crystal, space group, case, theory, on-site IFC of N (isotropic) [eV/Å²]
zinc-blende ZnSe, F-43m, "N on Se's site, charge -1", GGA-PBEsol, 14.2